Computed values

crystal	space group	case	functional	remark	result
Ru	Fm-3m, #225	under uniaxial compression along [111], all other stress components relaxed	RPBE	past the first instability in r2SCAN	true stress in compression at 6% strain 39.3 GPa; true stress in compression at 8% strain 53.8 GPa; true stress in compression at 10% strain 68.0 GPa; true stress in compression at 12% strain 80.5 GPa; true stress in compression at 14% strain 88.1 GPa; true stress in compression at 16% strain 85.8 GPa
Al₃Sc	Pm-3m, #221	L12 phase, uniaxially compressed along [100] with the remaining stresses relaxed to zero	r²SCAN	-	true stress in compression at 0.8% strain 1.56 GPa; true stress in compression at 2% strain 3.94 GPa; true stress in compression at 4% strain 7.87 GPa; true stress in compression at 6% strain 11.6 GPa; true stress in compression at 8% strain 15.1 GPa; true stress in compression at 10% strain 18.1 GPa
Rh	Fm-3m, #225	under uniaxial compression along [110], all other stress components relaxed	GGA-PBEsol	past the first instability in r2SCAN	true stress in compression at 22% strain 168.2 GPa